Simulation summary

crystal; symmetry; system; functional; remark; result
AlTa2W5; Pm, #6; -; AM05; -; near-Fermi-level density of states (DOS, window half-width ≈ 0.4 eV) 0.640 states/eV per atom
AgAuPdSn(11-20); P3m1, #156; 4.6 Å slab; PBEsol; doubtful; near-Fermi-level density of states (DOS, window half-width ≈ 0.2 eV) 0.427 states/eV per atom
Mg2GeSe4(101); I-42m, #121; 10.5 Å slab; TASK; -; electron affinity (EA) 3.78 eV
CoCuAl2(110); Fm-3m, #225; 10.2 Å slab; EAM (force field); -; surface energy per unit area 1.28 J/m2
Ti3Sb(101); I4/mcm, #140; 11.6 Å slab; r2SCAN; -; "average nearest-neighbor distance ⟨dNN⟩ 2.696 angstrom; z_max − z_min of the slab's atomic positions 10.31 angstrom; shortest interatomic contact 2.582 angstrom"
NiCu2Si; I-4m2; (100) surface, 9.0 Å film; r2SCAN; -; computed band gap 0.00 eV
Hf3Rh2NiInAl2; Cm, #8; neutral missing hafnium atom (VHf) (site 2 of 2), 27-atom simulation cell; r2SCAN+SOC; -; near-Fermi-level density of states (DOS, window half-width ≈ 0.4 eV) 0.553 states/eV per atom
Mn4CrO8; C2/m, #12; neutral chromium-on-manganese antisite (CrMn) (site 1 of 3), 26-atom host supercell, chemical potentials taken from the elemental phases; HSE06; "not the ground state; doubtful: it includes the strain energy of another functional's geometry"; formation energy E_f -1.25 eV
ScZnSn(010); Pnma, #62; 6.4 Å slab; r2SCAN+SOC; doubtful: it includes the strain energy of another functional's geometry; surface energy per unit area 1.06 J/m2
YLuTa2O8; C2, #5; -; r2SCAN; -; heat of formation -3.57 eV atom⁻¹
CaScNi2Al4; Amm2; (010) surface, 8.0 Å film; HISS; -; work function 4.04 eV
Nb2WMo; -; (110) thin film, t ≈ 9 Å, outermost Mo atoms replaced with Cu; r2SCAN; -; work function 4.34 eV
KAgC2; P4_2/mmc, #131; -; PBEsol; -; average volume per atom 24.4 A^3/atom
YNiSn; P-62m, #189; -; r2SCAN+rVV10; doubtful: it includes the strain energy of another functional's geometry; heat of formation -0.72 eV atom⁻¹
Ir2Sn3(110); C2/c, #15; 10.3 Å slab; BLYP; -; near-Fermi-level density of states (DOS, window half-width ≈ 0.2 eV) 0.480 states/eV per atom
Sc4AuAg2In; R-3m, #166; neutral gold-on-scandium antisite (AuSc) (14-fold site), 32-atom simulation cell; r2SCAN; -; "mean radial shift ⟨Δr⟩ of the defect's first neighbours (negative if inward) -0.011 angstrom; largest displacement of a host atom 0.315 angstrom"